{"compound": "pseudomorphic V/Ni(110)", "method": "PBEsol", "remark": "the same calculation in r2SCAN+rVV10 missed its lab check on wetting; the program warned about an electronic state", "energy per atom to add ML 1, referenced to strain-free bulk metal (negative if wetting) [eV]": -0.05, "layer 2 addition energy per atom, relative to the equilibrium bulk metal [eV]": 0.12, "layer 3 addition energy per atom, relative to the equilibrium bulk metal [eV]": 0.19, "Δγ for the first monolayer, bulk-metal reference [J/m²]": -0.09, "binding energy per atom of the first monolayer relative to free atoms (positive = bound) [eV]": 6.02, "energy per atom for the first ML to go subsurface, under the outermost substrate layer [eV]": -0.45}
{"compound": "W in hcp Ru at the symmetric tilt grain boundary with boundary plane (20-21) and rotation axis [1-210]", "system": "one solute per 0.72 nm² of boundary area", "method": "PBEsol", "remark": "the same calculation in r2SCAN missed its lab check", "min E_seg vs. substitutional solute in bulk Ru (E_seg < 0: segregation favored) [eV]": -0.24}
{"compound": "gaseous YMe3⁺", "system": "doublet, cation of: trimethylyttrium", "method": "ωB97X-D3(BJ)", "vibrational zero-point energy [eV]": 2.695}
{"compound": "PbSr2Ge2", "space_group": "Cmmm", "system": "r2SCAN-relaxed structure, a < c < b", "method": "LAK", "average Fermi velocity [×10⁵ m/s]": 8.08}
{"compound": "4H-SiC", "space_group": "P63mc", "system": "N on C's site next to interstitial O, 4H polytype, charge 0, spin 1/2, on the quasi-cubic site of C, about Cs symmetry, nucleus: N with 4 Si at 1.81 to 1.95 Å, part of the defect, 1.95 Å from the atom with the most spin", "method": "r2SCAN on HSE06 geometries", "remark": "this charge is never the stable one; in a test radical the isotropic part was over 25% off the all-electron value", "isotropic part of the nitrogen-14 hyperfine tensor [MHz]": 53.4, "dipolar hyperfine coupling T of ¹⁴N (A∥ = A_iso + 2T) [MHz]": 1.67}
{"compound": "a-HfO2 with OH coverage of 6.7 nm⁻²", "system": "surface O atom (bonded to H, and to C of the adsorbate; donating an H bond to O; 0.2 Å below the adsorbate-free surface's top heavy atom) beside reacted HCHO (turned into CH3O2 (with OH from the slab, on Hf)), surface coverage 0.84 nm⁻²", "method": "r2SCAN+rVV10", "remark": "one small patch, and a learned potential made the glass; other products may be lower", "O–H bond length [Å]": 0.98, "distance from surface O to the bonded C atom of the adsorbate [Å]": 1.39, "H···O distance of the donated hydrogen bond [Å]": 1.79}
{"compound": "Pca2_1 Hf0.5Zr0.5O2:(La,Ce) with 12.5% La and 6.25% Ce on the cation sublattice and 3.12% charge-compensating V_O on the O sublattice", "system": "σ = 0, Hf13Zr13La4Ce2O62 SQS (one configuration), monodomain, direction 1 = longest axis, direction 3 = +P defined from the fluorite structure", "method": "LDA", "remark": "not checked against measurements; the polar phase is strongly distorted", "e33 [C/m2]": -0.65, "e31 [C/m2]": -0.24, "e32 [C/m2]": -0.57, "e15 [C/m2]": 0.19, "e24 [C/m2]": 0.51}
{"compound": "O at the asymmetric 52.2° grain boundary (3 -4 0)/(2 -11 10) (Σ75) in fcc Rh", "system": "lowest arrangement found, 1.85 solute atoms per nm²", "method": "LAK + Landauer transport", "remark": "the same calculation in r2SCAN missed its lab check on pure metals' clean boundaries; the solute changed the boundary's structure", "ΔRA relative to the clean boundary [fΩ m²]": 0.059, "resistance-area product [fΩ m²]": 0.462, "mean probability of electron backscattering into the (3 -4 0) grain for incidence from that grain [%]": 52.2, "mean probability of electron backscattering into the (2 -11 10) grain for incidence from that grain [%]": 51.8, "conductance per area from the Landauer formula [×10¹⁵ S/m²]": 1.125}
{"compound": "amorphous In-Zn-O with In:Zn = 2:1", "system": "O atom (bonded to 3 In and 1 Zn; 2.41 Å from the defect) at interstitial H (charge +1; as a hydroxyl; nearest metals In at 2.6 Å, In at 2.6 Å, Zn at 2.7 Å, Zn at 2.8 Å and Zn at 3.0 Å)", "method": "HSE06 on r2SCAN geometries", "remark": "such values missed their lab check; a learned potential made the glass; includes a lasting rearrangement of the glass", "nuclear quadrupole coupling constant C_Q of ¹⁷O [MHz]": -1.90}
{"compound": "2H-MoSe2 (P63/mmc) with P on 1.56% of the Se sites (5.0×10²⁰ cm⁻³)", "system": "bulk layered crystal, periodic array of neutral dopants, at the undoped r2SCAN+rVV10 lattice, no spin-orbit coupling", "method": "TASK on r2SCAN+rVV10 geometries", "remark": "not checked against measurements", "spectral weight retained by the unfolded band at EF [%]": 57, "P character of the band at the Fermi surface [%]": 9.7, "band weight on replaced host atom (undoped, at FS) [%]": 0.5}
{"compound": "splitting of adsorbed MoO into molybdenum and oxygen adatoms on the (110) face of molybdenum already covered with 7.1 carbon atoms per square nanometer", "system": "supercell area of 1.12 nm²", "method": "harmonic transition-state theory on optB88-vdW//rev-vdW-DF2", "remark": "the same calculation in rev-vdW-DF2 missed its lab check on clean surfaces' barriers; the surface itself rearranges; the layer rearranges into a lower form than its reference; the layer has a lower arrangement that the search missed; the layer rearranges into a higher form than its reference, and a lower one may exist; the search may have missed a lower arrangement of the layer; may include a further rebuilding of the surface; only an estimate, as no saddle converged", "log10 of the reverse rate constant in s⁻¹ at 300 °C, per site at unit coverages": 4.7}
{"compound": "the gas-phase ion-pair formation e⁻ + TiH3(SH) → TiH3⁺ (rearranged) + SH⁻ + e⁻", "method": "B2GP-PLYP-D3(BJ)//ωB97X-D3(BJ)", "remark": "not checked against measurements", "thermochemical reaction threshold ΔE(0 K) [eV]": 8.15}
{"compound": "amorphous SiO2 with 4.1×10¹⁴ OH/cm²", "system": "Si3H8 adsorbed, surface cell area 1.45 nm²", "method": "ωB97M-V//r2SCAN+rVV10", "remark": "not checked against measurements; one patch of a glass that a learned potential made; the slab has a lower form", "molecular E_ads, negative for exothermic adsorption [eV]": -0.73}
{"compound": "Ga_Cu defect 3.7 Å below the Cu(110) surface", "method": "r2SCAN+rVV10 on rescaled rev-vdW-DF2 geometries", "remark": "the same calculation in rev-vdW-DF2 missed its lab check on pure metals", "Ga-on-Cu defect formation energy E_f (chemical potentials: gas-phase GaH3 − 3/2 H2 for Ga, elemental solid for Cu) [eV]": -1.96}
{"compound": "bare (010) surface of NiSi (space group Pnma, b < a and b < c)", "system": "F atom (bonded to Mo, and to Si of the surface; one of 2 alike) of intact adsorbed MoF6, surface coverage 0.89 nm⁻²", "method": "r2SCAN on r2SCAN+rVV10 geometries", "remark": "the thin slab distorts; the surface is metastable, as it has a lower form; partly dissociated, with a bond stretched by over 18%; at best metastable, as a reacted form is lower", "ground-state Bader charge of F [e]": -0.87, "q_Bader(F) with the core hole (hole charge included) [e]": -0.11, "gain in QTAIM electron population of the adsorbate due to the core hole (exaggerates the charge transfer)": 0.35}
{"compound": "S-covered Ir(111) at a coverage of 15.7 S atoms/nm², starting from the clean surface", "system": "reaction 1/2 S2(g) → S(surface), 0.76 nm² supercell", "method": "RPBE//r2SCAN+rVV10", "remark": "r2SCAN+rVV10 missed its lab check; a rebuilt layer, which a real surface needn't reach", "avg. reaction energy, zero to current coverage [eV]": -0.95, "mean energy change of the reaction on going from 11.8 nm⁻² to this coverage [eV]": -0.14}